First-principles data

[r2SCAN+rVV10] free-standing (1̄11) slab of monoclinic (P21/c) HfO₂ with 6 cation layers, bare, doped with 1 Al for Hf and 1 interstitial H per 44 Å² cell, dopants in the outermost cation layer (remark: this method missed its lab check): segregation energy from the film's middle (negative if favorable) = -1.322 eV per Al